Computed values

formula  space group  theory  result  observed
(111) B2Os2Sm surface  Fddd  RPBE  barrier to splitting gaseous N2 in RPBE 0.37 eV; barrier to splitting adsorbed N2 in RPBE 1.43 eV; transition-state energy for splitting N2 in RPBE 0.37 eV; adsorption energy of whole N2 in RPBE -1.06 eV; energy of N2's fragments side by side in RPBE -0.90 eV  -
GeLa2Pt  R-3m  r²SCAN  volume 28.9 Å³/atom  -
Cl4CuLiMg  Imma  r2SCAN+rVV10  volume 19.2 Å³/atom  -
Cs2GaLi3O4  Ibam  r²SCAN  net magnetic moment 0.00 μB/atom  -
rock-salt NbC  Fm-3m  r²SCAN  formation energy -0.64 eV/atom  formation enthalpy = -138.2 kJ/mol (NaCl type)
GaP doped to 10^17.2 cm⁻³ with zinc, grown at 900 °C in 10^−2 bar of hydrogen with the anion chemical potential a fraction 0.6 of the way from the anion-poor to the anion-rich limit, and subsequently annealed at 500 °C  -  Ours   (r2SCAN)  log10 of the holes per cm³ 17.16; acceptor level 0.0431 eV; supersaturation -1.35 eV  -
Al2O3: α-Al2O3 with 1 Mg and 2 H added, and 1 Al removed, in charge state +1, structure c3e063  -  Ours   (PBEsol)  energy from the start -1.01 eV  -
MoNiP  Pnma  r²SCAN  formation energy -0.55 eV/atom  -
HPd3Sr  Pm-3m  r2SCAN+rVV10  volume 14.9 Å³/atom  -
WS2–WSe2 alloy (27% WSe2) doped with Nb to 10^20.7 cm⁻³ and grown at 1100 °C at anion share 0.7  -  VASP (PBEsol with hybrid band edges)  log10 of the holes per cm³ 20.70; log10 of the solubility per cm³ 20.56; supersaturation 0.0928 eV  -
InTeI  P21/c  r2SCAN+rVV10  density 5.24 g/cm³; energy above competing phases -27 meV/atom; cohesive energy 2.73 eV/atom  density = 5.07 g/cm³ (monoclinic, experimental density, not X-ray)
Fe2NaO4  P-1  r2SCAN+U  net magnetic moment 0.00 μB/atom  -
(11-21) CuInY surface  P-62m  PET-MAD  adsorption energy of whole N2 by a learned potential, which relaxed the structures -1.29 eV  -
C2NiSc  P4/nmm  r²SCAN  net magnetic moment 0.00 μB/atom  -
Ba3MgS3Te2  P63/mcm  r2SCAN+rVV10  volume 29.9 Å³/atom  -
K3LuO7Si2  P63/mmc  an optimally tuned hybrid (PBE-based, with a spin-orbit correction)  theoretical excess of the least direct gap over the band gap, by the optimally tuned hybrid 0.00 eV  -